Calculations on w-AlN (10-10) (8.0 Å thick film) with HSE06@PBE yield an ionization potential of 6.51 eV. When AlN (P63mc) is measured, the ionisation energy is 9.5 eV (air-exposed epitaxial film, unchanged after sputter and anneal, synchrotron ARUPS).

With HSE06, we obtain for zinc-blende AlAs (space group F-43m) a computed maximum gap around the Fermi energy of 2.165 eV and a computed energy gap between occupied and unoccupied states of 2.165 eV. Experimentally, it has a band gap of 2.2 eV (0 K).

Calculations on a free-standing 2D crystal of rhombohedral BiGeSbTe4 (space group R3m) (1L) with optB88-vdW (remark: doubtful) yield an ionization potential of 4.88 eV.

With PBEsol+D3(BJ), we obtain for hexagonal AgAu2Sn (11-20) (space group P-6m2) (4.2 Å thick film) a DOS near E_F (about ±0.2 eV) of 0.491 states/eV per atom.

Calculations on Ag (space group Fm-3m) with SCAN yield a DOS near E_F (about ±0.4 eV) of 0.281 states/eV per atom.

Calculations on hexagonal B3CIr6LuY (space group P-6m2) with PBE yield a theoretical density of 15.12 g/cm^3, an average nearest-neighbour interatomic distance of 2.357 Å, a unit cell dimension a of 5.407 Å, a c-axis length of 6.342 Å, a mean separation ⟨d⟩ between boron and its 6 closest neighbors of 2.236 Å and a mean separation ⟨d⟩ between carbon and its 6 closest neighbors of 2.192 Å.

Calculations on rhombohedral Al2AsP (11-20) (space group R3m) (6.0 Å thick film) with PBE+D3 yield a computed lowest direct band-gap energy E_dir of 0.310 eV.

With PET-OMat-S (machine-learned potential), we obtain for the (11-20) surface of InAl2Sb3 (space group P3m1) (4.5 Å film) a surface energy σ of 0.38 J/m^2.

Calculations on a neutral B vacancy defect in monoclinic BN2Na3 (space group P21/c) (relative to the pure elements, supercell of 24 atoms) with LDA (remark: doubtful: it includes the strain energy of another functional's geometry) yield a formation enthalpy of 4.77 eV.

With PBE, we obtain for a neutral N vacancy defect in tetragonal AlInN2 (space group I-42d) (32-atom simulation cell) (remark: doubtful) a net spin magnetic moment per cell of 0.092 Bohr magnetons and a largest atomic spin magnetic moment of 0.016 Bohr magnetons.

Calculations on PdNiSi (space group P-62m) with PBEsol yield a DOS near E_F (about ±0.4 eV) of 0.274 states/eV per atom.

Calculations on IrCo (space group R-3m) with LDA (remark: doubtful) yield a magnetic moment of 0.53 μB per atom.

With PBEsol, we obtain for a free-standing 2D crystal of GeS4Sn3 (remark: doubtful) an ionization potential of 4.70 eV.

Calculations on trigonal LiMg2 (10-10) (space group P-3m1) (5.5 Å thick film) with PBEsol yield a WF of 3.62 eV.

Calculations on CdHg2SeTe2 (space group P3m1) with HSE06 yield a computed lowest direct band-gap energy E_dir of 0.199 eV.

Calculations on orthorhombic AlInN6Sc4 (010) (space group Cmmm) (13.4 Å thick film) with PBEsol yield a conduction band minimum below the vacuum level of 3.52 eV.